Calculated properties

compound, space group, system, functional, remark, result
Cd1 Se1 Te2 Zn2, No. 3, "+2.4% strain along [010], no Poisson relaxation", LAK, -, calculated band gap 0.85 eV
sodium zinc antimonide NaZnSb, No. 187, -, TASK, -, electron effective mass 0.56 m_e
As1 P1 Rh2 Zr2, No. 115, -, PBEsol+DMFT, -, calculated band gap 1.26 eV
titanium tantalum indium carbide TiTaInC, No. 186, -, PBEsol, -, formation energy -0.66 eV/atom
Ge1 In1 Te3, No. 148, -, r²SCAN+D3(BJ), -, formation energy -0.27 eV/atom
sodium lithium indium bromide Na2LiInBr6, No. 146, -, r²SCAN+D3(BJ)-ATM, -, static dielectric constant 6.8
Cl2 F2 K1 Rb1, No. 63, -, r²SCAN, doubtful, hole mass (harmonic mean over directions) 3.305 m_e
Rb3LuBr6, R-3, -, r²SCAN, -, static dielectric constant 5.8
C6 Si5 Sn1, No. 25, -, LDA, -, lowest optical phonon at the zone centre (negative if imaginary) 139.1 cm⁻¹
Pt-Cu compound Pt8Cu, No. 139, -, PET-OMat-S (machine-learned potential), -, lowest optical phonon at the zone centre (negative if imaginary) 85.64 cm⁻¹
strontium gallium oxide SrGa2O4, No. 5, -, r²SCAN, -, mean distance from the Ga site to its 4 nearest neighbours 1.841 Å
Hf-Rh-Zn compound Hf4RhZn, No. 123, "(001)-plane biaxial strain: +3%, cell clamped out of plane", optB88-vdW, -, calculated band gap 0.00 eV